Computed values

| formula | symmetry | theory | compression modulus [GPa] |
|---|---|---|---|
| Au1 Li1 Mn1 | #129 | r²SCAN | 60 |
| S3 Sc2 | #12 | r²SCAN | 62 |
| Bi1 Mg2 Na1 Se1 | #14 | r2SCAN+rVV10 | 28 |
| Cu9 Sc5 Se12 | #8 | r2SCAN+rVV10 | 75 |
| Ga1 O4 V1 | #7 | r²SCAN | 6 |
| Li4 N2 O1 | #44 | r²SCAN | 62 |
| DyNi4In | F-43m | r²SCAN | 150 |
| Sc3Ni2Os4 | I41/amd | r²SCAN | 211 |